At the r²SCAN+rVV10 level, CsSrPuBr6 (P-31c) shows a site-projected magnetic moment of Pu of 4.80 μ_B.

At the r²SCAN+rVV10 level, KNaTaCl6 (P-31c) shows a site-projected magnetic moment of Ta of 0.56 μ_B.

At the r²SCAN+rVV10 level, RbAg2IrCl8 (P-1) shows a site-projected magnetic moment of Ag of 0.24 μ_B and a site-projected magnetic moment of Ir of 0.42 μ_B.

At the r²SCAN+rVV10 level, monoclinic C19H12CoN4O4 (Cc, monoclinic) shows a site-projected magnetic moment of Co of 2.52 μ_B.